Calculated properties

monoclinic MoSrF$_5$ [C2/c] by r²SCAN+U -> elastic stiffness constant C$_{46}$ -8.7 GPa
Hf2Ti3C4 [C2/m] by DFT-r2SCAN -> elastic stiffness constant C$_{46}$ 6.0 GPa
cubic ZnCuCoMn [F$\bar{4}$3m] by DFT-r2SCAN -> elastic stiffness constant C$_{11}$ 176 GPa, elastic stiffness constant C$_{12}$ 123 GPa, elastic stiffness constant C$_{44}$ 121 GPa
BaIrSi3 [I4mm] by DFT-r2SCAN -> elastic stiffness constant C$_{11}$ 169 GPa, elastic stiffness constant C$_{12}$ 68.4 GPa, elastic stiffness constant C$_{13}$ 71.3 GPa, elastic stiffness constant C$_{33}$ 190 GPa, elastic stiffness constant C$_{44}$ 59.9 GPa, elastic stiffness constant C$_{66}$ 62.9 GPa
monoclinic C$_{12}$H$_8$Eu$_2$N$_4$O$_{14}$ [C2/c] by r²SCAN+rVV10 -> elastic stiffness constant C$_{46}$ -5.4 GPa
orthorhombic K$_2$RuO$_5$H$_2$ [P2$_1$2$_1$2$_1$] by DFT-r2SCAN -> elastic stiffness constant C$_{44}$ 12.3 GPa, elastic stiffness constant C$_{55}$ 17.3 GPa, elastic stiffness constant C$_{66}$ 11.1 GPa
orthorhombic ZrEuS$_3$ [Pnma] by DFT-r2SCAN -> elastic stiffness constant C$_{11}$ 73.8 GPa, elastic stiffness constant C$_{12}$ 39.1 GPa, elastic stiffness constant C$_{13}$ 44.7 GPa, elastic stiffness constant C$_{22}$ 138 GPa, elastic stiffness constant C$_{23}$ 39.2 GPa, elastic stiffness constant C$_{33}$ 89.5 GPa
monoclinic Pd$_2$Eu$_5$ [C2/c] by DFT-r2SCAN -> elastic stiffness constant C$_{44}$ 18.1 GPa, elastic stiffness constant C$_{55}$ 18.5 GPa, elastic stiffness constant C$_{66}$ 8.7 GPa, elastic stiffness constant C$_{15}$ 0.2 GPa, elastic stiffness constant C$_{25}$ -1.3 GPa, elastic stiffness constant C$_{35}$ 0.0 GPa